Calculated properties

Task: estimate the PBEsol result for silicon incorporated on the arsenic sublattice (Si_{As}) (site 2 of 3) in In₅AlN₃As₃ [Cm] (1/9 substitution).
Answer: density of states within about 0.4 eV of the Fermi energy 0.100 states/eV per atom

Task: estimate the HISS result for zirconium incorporated on the scandium sublattice (Zr_{Sc}) in Sc₃PtGa₂Al₃ [P-62m] (1/9 substitution).
Answer: density of states within about 0.4 eV of the Fermi energy 0.204 states/eV per atom

Task: estimate the HSE06 result for La₃InO₃ [C2/m] (remark: doubtful).
Answer: density of states within about 0.4 eV of the Fermi energy 0.164 states/eV per atom

Q: What does HSE06 give for a neutral platinum monovacancy (V_{Pt}) (4-fold site) in Ca₂Pt₃CuAl₄ [P-4m2] (cell size N_atoms = 30)?
A: The density of states within about 0.4 eV of the Fermi energy is 0.379 states/eV per atom.